Calculated properties

Crystal; Space group; System; Method; Remark; Result
InAs; -; Na_In; r2SCAN+rVV10 with HSE06 band edges; "spin-orbit coupling matters here, and is left out; may be too deep; only probably shallow; this method missed its lab check"; "acceptor ionization energy (0/-) 0.13 eV; transition level ε(0/-) measured down from the CBM 0.29 eV"
orthorhombic HfO2; Pca21; B_O, site 4a, local environment Hf: 3, O: 1, mean bond length at the site 2.21 Å; DD-RSH-CAM; a charge may not be stable; "transition level ε(3+/2+) measured from the VBM 4.55 eV; transition level ε(3+/2+) measured down from the CBM 2.55 eV; transition level ε(2+/+) measured from the VBM 4.66 eV; transition level ε(2+/+) measured down from the CBM 2.44 eV; transition level ε(+/0) measured from the VBM 4.85 eV; donor ionization energy (+/0) 2.25 eV"
2H-WS2; P63/mmc; interstitial C; G0W0@r2SCAN + r2SCAN+rVV10 relaxation energies; "a lower state may be missing; not converged with the cell's size; not checked against measurements"; "acceptor ionization energy (0/-) 0.68 eV; transition level ε(-/2-) measured from the VBM 1.34 eV"
beta-Si3N4; -; P_Si, most stable configuration of each charge state; HSE06 hybrid DFT; not checked against measurements; "transition level ε(+/-) measured from the VBM 4.02 eV; d(E_T − E_V)/dp, +1/-1 level 16 meV/GPa; pressure coefficient of the energy separation from the (+1/-1) level up to the CBM -2 meV/GPa"
GaN; -; Rh_i, spin magnetic moments of 2 and 1 μB in charge states +1 and 0, respectively; HSE06 hybrid DFT; -; "transition level ε(+/0) measured from the VBM 1.98 eV; donor ionization energy (+/0) 1.23 eV"
zincblende Si0.5Ge0.5; -; vanadium at an interstitial site, ordered alloy, lowest-energy configuration for each charge state; DD-r2SCAN; "the spin is unsure; not checked against measurements"; "transition level ε(2+/+) measured from the VBM 0.40 eV; d(E_T − E_V)/dp, +2/+1 level -6 meV/GPa; pressure coefficient of the energy separation from the (+2/+1) level up to the CBM -10 meV/GPa"
monoclinic InGaZnO4; P2/m; V_O, cation-ordered cell, minimum-energy defect configuration for every charge state; HSE06 hybrid DFT; "its two charges lie on unlike sites or axes; not checked against measurements"; "transition level ε(2+/0) measured from the VBM 2.57 eV; d(E_T − E_V)/dp, +2/0 level -42 meV/GPa; pressure coefficient of the energy separation from the (+2/0) level up to the CBM 65 meV/GPa"
Al on Mo's site in free-standing monolayer 2H-MoSe2; -; -; r2SCAN+rVV10+SOC; such values missed their lab check; "transition level ε(+/0) measured from the VBM -0.22 eV; donor ionization energy (+/0) 1.69 eV; (+1/0) transition level referenced to vacuum -5.70 eV; acceptor ionization energy (0/-) 0.84 eV; transition level ε(0/-) measured down from the CBM 0.62 eV; (0/-1) transition level referenced to vacuum -4.64 eV"